LC-ωPBE-D3(BJ)/SMD//B3LYP-D4 gives the cleavage of the Si–O bond by aqueous F⁻ in the Si(OH)₃-OSi(OH)F₂ cluster model of SiO₂ (associative pathway, 3 additional explicit waters, etchant concentration 1 mol/L) (remark: this method missed its lab check; the change with temperature is unreliable) a log₁₀(k_TST/s⁻¹) per bond (80 °C, [etchant] = 1 M) of 5.1.
LC-ωPBE-D3(BJ)/SMD//B3LYP-D4 gives the aqueous cleavage of the Si-O bond of SiF2-O in the ring SiF2O(SiH2O)4 (a cluster model of SiO2) by water (model with 3 extra explicit waters, reacting associatively in pure water) (remark: this method missed its lab check; the change with temperature is unreliable) a log10(k_Eyring/s⁻¹) per bond at 80 °C in pure water of 5.4 and a log10(k_Eyring/s⁻¹) per bond at 160 °C in pure water of 5.2.
ωB97M-V/C-PCM//B3LYP-D4 predicts that the aqueous cleavage of the Si-O bond of Si(CH3)-O at a corner of the cage Si4O6, whose other corners bear H (a cluster model of a low-k organosilicate) by HF (3 further explicit waters, etchant at 1 mol/L, associative path) (remark: this method missed its lab check; the change with temperature is unreliable) has a log₁₀(k_TST/s⁻¹) per bond (80 °C, [etchant] = 1 M) of 1.5.
LC-ωPBE-D3(BJ)/SMD//B3LYP-D4 predicts that the attack of OH⁻ on Si(OH)₃-CH₂Si(OH)₃ (a cluster representing SiC or SiCO) with Si–C cleavage in water (associative pathway, 3 additional explicit waters, etchant concentration 1 mol/L) (remark: this method missed its lab check; the change with temperature is unreliable) has a log₁₀(k_TST/s⁻¹) per bond (80 °C, [etchant] = 1 M) of -4.8.
LC-ωPBE-D3(BJ)/SMD//B3LYP-D4 gives the aqueous cleavage of the Si-O bond of Si(OH)3-OAl(OH)2(H2O) (a cluster model of a silicate of Al) by HF2⁻ (3 further explicit waters, etchant at 1 mol/L, associative path) (remark: this method missed its lab check; the change with temperature is unreliable; the metal has fewer neighbors than in many solids, so may react far more easily than its film; the metal may hold too few waters; forms with a further bridge, which can be much lower, were left out) a log₁₀(k_TST/s⁻¹) per bond (80 °C, [etchant] = 1 M) of 4.9.
LC-ωPBE-D3(BJ)/SMD//B3LYP-D4 gives the cleavage of the Si–Ge bond by aqueous F⁻ in the SiH₂(OH)-Ge(SiH₃)₃ cluster model of SiGe (associative pathway, 3 additional explicit waters, etchant concentration 1 mol/L) (remark: this method missed its lab check; the change with temperature is unreliable; ωB97M-V's barriers for Ge and SiGe are far above those from measured etch rates) a log₁₀(k_TST/s⁻¹) per bond (80 °C, [etchant] = 1 M) of 1.9.
r2SCAN-D4/SMD//B3LYP-D4 gives the aqueous cleavage of the Ge-O bond of Ge(OH)3-OSiH3 (a cluster model of SiGe's oxide) by water (helped by NH3) (associative pathway, 3 additional explicit waters, etchant concentration 1 mol/L) (remark: this method missed its lab check; the change with temperature is unreliable) a log₁₀(k_TST/s⁻¹) per bond (80 °C, [etchant] = 1 M) of 7.0.
ωB97M-V/C-PCM//B3LYP-D4 predicts that Si–Ge oxidation by H₂O₂(aq) in SiGe modeled as the SiH₂(OH)-Ge(SiH₃)₃ cluster (stepwise oxidative pathway, 1 M etchant, 3 added explicit waters) (remark: this method missed its lab check; the change with temperature is unreliable; ωB97M-V's barriers for Ge and SiGe are far above those from measured etch rates) has a log₁₀(k_TST/s⁻¹) per bond (80 °C, [etchant] = 1 M) of -2.3.